Calculated properties

C3H3BrN2O3 (space group P21/m) | DFT-LDA | theoretical bandgap: 2.84 eV
Pb2TiO4 (space group I4/mmm), at 12 GPa | HSE | theoretical bandgap: 2.23 eV
InMnAu2 (space group Fm-3m) | r2SCAN+SOC | density of states within about 0.2 eV of the Fermi energy: 0.336 states/eV per atom | max. atomic spin moment m_s: 4.122 μ_B | magnitude of the largest atomic orbital magnetic moment: 0.013 μ_B
YPd5Se (space group P4/mmm), uniaxial [001] strain of +3%, laterally clamped | HSE | density of states within about 0.2 eV of the Fermi energy: 0.361 states/eV per atom
La3Cu4Ge4 (space group I-43m) | GGA-PBEsol | V/N: 19.6 Å³ per atom
Zr2IrRu3 (space group R-3m) | PET-OMat-S (machine-learned potential) | B_0: 223 GPa
InGa3BP5 (space group R3m) | BEEF-vdW (remark: doubtful: the gap is so narrow that the bands may be inverted) | effective mass of electrons: 0.18 m₀
MnCo3 (space group P63/mmc) | PET-OMat-S (machine-learned potential) (remark: doubtful: it relaxed to a cell whose proportions differ from the given one's by over 8%) | E_form: 0.02 eV/atom
MnAl2 (space group P4/mmm), with the lattice vectors of MnGa2 | GGA-PBEsol | longitudinal acoustic velocity (polycrystalline average): 7.118 km/s | transverse elastic wave velocity in the polycrystal: 4.303 km/s | elastic Debye temperature θ_D: 570.0 K
Mg3CrO6 (space group R3) | MS2 | theoretical bandgap: 0.97 eV
Sb4Te3 (space group R-3m) | N12 | V/N: 31.8 Å³ per atom
Ag5F4Br (space group I4/m) | r²SCAN | energy at which optical absorption first reaches 10 per micrometre: 2.611 eV | spectral reflectance at 589 nm: 17.09 % | real part of the complex refractive index at 589 nm: 2.401 | 589 nm extinction coefficient: 0.132 | real part of the complex refractive index at 193 nm: 1.666 | 193 nm extinction coefficient: 0.805